* amorphous Al2O3 on amorphous SiO2, O atom (bonded to 3 Al at 1.73 to 1.88 Å; 3.7 Å from the defect's centre; 5.4 Å into the amorphous Al2O3 from the interface) at an O vacancy (charge 0; 4.4 Å into the amorphous Al2O3 from the interface) in a stack: HSE06 ΔSCF (remark: atoms' shifts narrowly missed their lab check; one small model of the interface; includes a wider rearrangement of the stack; atoms move off their sites) core-level O 1s binding-energy shift (relative to the mean line inside the amorphous Al2O3 without the defect) -0.39 eV
* HNMe2 adsorbed on amorphous SiO2 with 4.1 OH per nm², coverage 0.69 per nm², reacted: C2H8N (with H from the surface, unbound): rev-vdW-DF2//r²SCAN+rVV10 (remark: the same calculation in r2SCAN+rVV10 missed its lab check; one small patch, and a learned potential made the glass; the surface is metastable, as it has a lower form; other products may be lower) reactive adsorption energy from the gas (negative if exothermic) -1.09 eV
* HNCO adsorbed on bare Cu(111), coverage 1.14 per nm², intact: vdW-DF2 shortest bond from adsorbate C to surface Cu 2.03 Å
* reaction AlH3(N(CH3)3)* → AlH2(N(CH3)3)* + H* on Al-terminated RuAl(100) precovered with 1.9 tmm per nm², 1.07 nm² cell, tmm: trimethylenemethane: optB88-vdW//rev-vdW-DF2 (remark: the same calculation in rev-vdW-DF2 missed its lab check on clean surfaces' barriers) activation barrier from the adsorbed reactant 0.95 eV, energy of the transition state relative to the gas-phase reactant -1.21 eV, energy of the transition state less that on the clean surface, both relative to the gas 0.00 eV
* La4C2Cl5 (space group Immm, orthorhombic), r2SCAN structure, axes a < b < c: r²SCAN + SOC + Boltzmann transport with a constant mean free path (remark: the same calculation in r2SCAN missed its lab check; without dispersion, so weakly bound layers or chains may lie too far apart; a component's sign depends on the scattering that is assumed; may not be converged; so anisotropic that a polycrystal's value can lie far from the mean; numerically unsure, as it hardly conducts in one direction) ordinary weak-field Hall coefficient at 295 K (negative if electron-like) (field along a) 56.0 ×10⁻¹⁰ m³/C, ordinary weak-field Hall coefficient at 295 K (negative if electron-like) (field along b) -44.9 ×10⁻¹⁰ m³/C, ordinary weak-field Hall coefficient at 295 K (negative if electron-like) (field along c) -11.7 ×10⁻¹⁰ m³/C, ordinary weak-field Hall coefficient at 295 K (negative if electron-like) (averaged over directions) -0.198 ×10⁻¹⁰ m³/C
* amorphous Al2O3 with 7.2×10¹⁴ OH/cm², reaction Hf(NO3)4 → Hf(NO3)3* + NO3*, 1.11 nm² cell: r²SCAN+rVV10 (remark: one patch of a glass that a learned potential made; other bonds change too; the slab has a lower form) Bader charge of the reacting Al atom at the transition state 2.59 e, Bader charge of the reacting Hf atom at the transition state 2.72 e
* CH3N(a) → CH3(a) + N(a) on the Ru(10-15) facet: harmonic transition-state theory on rev-vdW-DF2 (remark: this method missed its lab check on barriers) log10 of the forward rate constant in s⁻¹ (200 °C) -0.3, log10 of the forward rate constant in s⁻¹ (300 °C) 2.1, log10 of the forward rate constant in s⁻¹ (400 °C) 3.8, log10 of the backward rate constant in s⁻¹ (300 °C, per site at unit coverages) -3.0
* C (space group Fd-3m, cubic), substitutional silver impurity: r²SCAN with HSE06 band edges zero phonon line (hole capture at charge -1) 3.51 eV, relaxation energy (hole capture at charge -1) 0.14 eV, mean phonon energy (hole capture at charge -1) 103 meV, classical barrier to nonradiative capture (hole capture at charge -1) 19.84 eV, emission width at 300 K (hole capture at charge -1) 0.29 eV
* magnesium- and hafnium-codoped wurtzite GaN, with 8.33% and 8.33% of cation sites occupied, respectively, (0001) film at +2% biaxial strain, one quasi-random Ga40Mg4Hf4N48 cell, single domain: r²SCAN+rVV10 (remark: this method missed its lab check) piezoelectric constant d33,f of a clamped film (along its normal) 5.55 pm/V
* Si, pair made of a substitutional arsenic impurity and an interstitial carbon atom, net spin 1 μB at charge 0 and 0 μB at charge -1: DD-r²SCAN (remark: it has rearranged away from the named sites; such barriers missed their lab check, and real ones can be far lower) classical capture barrier from the configuration-coordinate curves (electron capture at charge 0) 0.16 eV, Marcus capture barrier (electron capture at charge 0) 0.15 eV, Marcus capture barrier (hole capture at charge -1) 1.42 eV
* metal-insulator-metal stack (amorphous Al2O3, TiN(001) electrodes, O excess of 5.2 atoms/nm²), O atom (bonded to 2 Al at 1.82 to 2.02 Å and 1 Ti at 1.86 Å; bonded to the added Al; 2.0 Å into the amorphous Al2O3 from the electrode's outer plane) at Al on Ti's site (2.0 Å into the amorphous Al2O3 from the electrode's outer plane) in a stack: PBEsol ΔSCF on r²SCAN geometries (remark: atoms' shifts narrowly missed their lab check; one small model of the interface; the stack has a lower, rebuilt form; includes a wider rearrangement of the stack; atoms move off their sites; the shift's zero is unsure by a few tenths of an eV) core-level O 1s binding-energy shift (relative to the mean line 3 to 5.5 Å from the metal in the amorphous Al2O3 without the defect) -0.44 eV, initial-state part of the O 1s shift (relative to the mean line 3 to 5.5 Å from the metal in the amorphous Al2O3 without the defect) 0.39 eV, final-state (screening) part of the O 1s shift (relative to the mean line 3 to 5.5 Å from the metal in the amorphous Al2O3 without the defect) -0.83 eV
* beta-Ga2O3 (space group C2/m, monoclinic), substitutional magnesium impurity at the gallium site, on the Ga site with 6 O neighbours at a mean 2.00 Å, net spin 1 μB at charge 0 and 0 μB at charge -1: HISS + one-dimensional multiphonon theory with HSE06 coupling (remark: the host also self-traps holes; this level is far from its measurements; from an extrapolated curve; near or past the s-wave limit, so it only shows fast capture; such values missed their lab check badly, and real capture can be far faster) direct multiphonon capture cross-section at 300 K (hole capture at charge -1) 2.6e-12 cm²
* amorphous gallium zinc oxide with an atomic Ga:Zn ratio of 1:5, O atom (bonded to 1 Ga and 3 Zn at 1.86 to 2.08 Å), defect-free, quenched sample 1: HSE06 on r²SCAN geometries (remark: such values missed their lab check; a learned potential made the glass) quadrupole coupling C_Q of ¹⁷O -2.17 MHz
* In at the coincidence interface of Cu(111) with Si-terminated 3C-SiC(111), one solute atom per 0.72 nm², matched at 13:9 surface cells, rotated by 13.9°, SiC strained by -1.4% and -1.4%: r2SCAN (remark: this method missed its lab check; an idealized interface, with no sites tried inside the SiC; the conductor would break within itself first; includes a transfer of charge that parted faces wouldn't have) Rice-Wang change in the work of separation per solute atom (negative if embrittling) (solute on the SiC fracture surface) -1.56 eV, change in the work of separation per area (solute on the SiC fracture surface) -0.35 J/m²
* H_i in low-density a-InGaZnO4 (ρ = 4.75 g/cm³), charge -1, with H bonded to Zn at 1.67 Å, In at 2.12 Å, and 2.61 Å from the nearest O: r2SCAN (remark: a learned potential made the glass; this method's wavenumbers just missed their lab check) highest harmonic wavenumber of H 1366 cm-1, Bader charge of H -0.46 e
* Al(CH3CH(CH3)O)_ads → Al_ads + CH3CH(CH3)O_ads on Al3Ti(110) (Al termination): harmonic transition-state theory on rev-vdW-DF2 (remark: this method missed its lab check on barriers) log10 of the forward rate constant in s⁻¹ (200 °C) 6.8, log10 of the forward rate constant in s⁻¹ (300 °C) 7.7, log10 of the forward rate constant in s⁻¹ (400 °C) 8.3, log10 of the backward rate constant in s⁻¹ (300 °C, per site at unit coverages) 7.6